{"formula": "α-quartz silicon(IV) oxide", "case": "silicon-site gallium (Ga_Si), charge 0, spin 1/2, about C1 symmetry, nucleus: O with 1 Si at 1.69 Å and 1 Ga at 2.00 Å, with the most spin", "xc": "PBEsol on HSE06 geometries", "remark": "HSE06, which gave the structure, may spread the hole too far", "¹⁷O Fermi contact term [MHz]": -20.2, "electron–nuclear dipolar coupling constant T for ¹⁷O (A∥ = A_iso + 2T) [MHz]": -83.1, "nuclear quadrupole coupling constant of ¹⁷O [MHz]": -7.22, "integrated spin magnetization in the atom's Voronoi volume [electrons]": 0.562}
{"formula": "monoclinic hafnium(IV) oxide", "sg": "P2_1/c", "case": "hafnium-site gold (Au_Hf), charge +2, spin 1/2, about C1 symmetry, nucleus: O with 3 Hf at 2.06 to 2.11 Å, 2.59 Å from the atom with the most spin", "xc": "HSE", "¹⁷O Fermi contact term [MHz]": -13.6, "electron–nuclear dipolar coupling constant T for ¹⁷O (A∥ = A_iso + 2T) [MHz]": -16.4, "nuclear quadrupole coupling constant of ¹⁷O [MHz]": -0.83, "η_EFG": 0.87, "integrated spin magnetization in the atom's Voronoi volume [electrons]": 0.096, "site-projected net spin of s character (PAW sphere) [electrons]": 0.002}
{"formula": "HfSiO4", "sg": "I41/amd", "case": "vacancy of O next to interstitial H, charge -2, spin 1/2, about C1 symmetry, nucleus: O with 1 Si at 1.62 Å and 2 Hf at 2.09 to 2.27 Å, 2.27 Å from the atom with the most spin", "xc": "HSE", "¹⁷O Fermi contact term [MHz]": -6.36, "electron–nuclear dipolar coupling constant T for ¹⁷O (A∥ = A_iso + 2T) [MHz]": -3.84, "nuclear quadrupole coupling constant of ¹⁷O [MHz]": -3.25, "η_EFG": 0.81, "integrated spin magnetization in the atom's Voronoi volume [electrons]": 0.038, "site-projected net spin of s character (PAW sphere) [electrons]": 0.001}
{"formula": "alpha-quartz germanium(IV) oxide", "case": "oxygen vacancy (V_O), charge +1, spin 1/2, about C1 symmetry, nucleus: O with 2 Ge at 1.74 Å, 4.43 Å from the atom with the most spin", "xc": "r2SCAN on HSE06 geometries", "remark": "this charge is never the stable one; in a test radical the isotropic part was over 25% off the all-electron value", "¹⁷O Fermi contact term [MHz]": -9.53, "electron–nuclear dipolar coupling constant T for ¹⁷O (A∥ = A_iso + 2T) [MHz]": -1.16}
{"formula": "bixbyite diindium trioxide", "sg": "Ia-3", "case": "indium-site calcium (Ca_In), charge 0, spin 1/2, on the In site with 6 O at a mean 2.18 Å, about C1 symmetry, nucleus: O with 2 In at 2.16 to 2.23 Å and 1 Ca at 2.42 Å, with the most spin", "xc": "DD-PBE0 on HSE06 geometries", "remark": "a lower, rearranged state exists", "¹⁷O Fermi contact term [MHz]": -38.1, "electron–nuclear dipolar coupling constant T for ¹⁷O (A∥ = A_iso + 2T) [MHz]": -115, "nuclear quadrupole coupling constant of ¹⁷O [MHz]": -13.5, "integrated spin magnetization in the atom's Voronoi volume [electrons]": 0.766}
{"formula": "MgO", "sg": "Fm-3m", "case": "vacancy of Mg next to interstitial H, charge 0, spin 1/2, about C4v symmetry, nucleus: O with 6 Mg at 2.08 to 2.15 Å, 2.94 Å from the atom with the most spin, mean of 4 alike", "xc": "PBEsol on HSE06 geometries", "remark": "HSE06, which gave the structure, may spread the hole too far", "¹⁷O Fermi contact term [MHz]": -1.21, "electron–nuclear dipolar coupling constant T for ¹⁷O (A∥ = A_iso + 2T) [MHz]": -6.00, "nuclear quadrupole coupling constant of ¹⁷O [MHz]": -0.72, "integrated spin magnetization in the atom's Voronoi volume [electrons]": 0.037}
{"formula": "indium gallium zinc oxide (InGaZnO4)", "sg": "P2/m", "case": "zinc on the indium site (Zn_In), Ga and Zn ordered in rows, charge 0, spin 1/2, on the In site with 6 O at a mean 2.19 Å, about C2h symmetry, nucleus: O with 2 Zn at 2.00 to 2.04 Å and 2 In at 2.18 Å, with the most spin, mean of 4 alike", "xc": "PBEsol on HSE06 geometries", "¹⁷O Fermi contact term [MHz]": -10.8, "electron–nuclear dipolar coupling constant T for ¹⁷O (A∥ = A_iso + 2T) [MHz]": -20.8, "nuclear quadrupole coupling constant of ¹⁷O [MHz]": -2.22, "integrated spin magnetization in the atom's Voronoi volume [electrons]": 0.134}
{"formula": "zinc monoxide (ZnO)", "case": "complex formed by zinc-site copper and a zinc vacancy (Cu_Zn–V_Zn), charge -2, spin 1/2, about Cs symmetry, nucleus: O with 1 Cu at 1.82 Å and 2 Zn at 1.88 Å, 1.82 Å from the atom with the most spin", "xc": "HSE", "¹⁷O Fermi contact term [MHz]": -23.5, "electron–nuclear dipolar coupling constant T for ¹⁷O (A∥ = A_iso + 2T) [MHz]": -19.3, "nuclear quadrupole coupling constant of ¹⁷O [MHz]": 4.21, "η_EFG": 0.27, "integrated spin magnetization in the atom's Voronoi volume [electrons]": 0.112, "site-projected net spin of s character (PAW sphere) [electrons]": 0.003}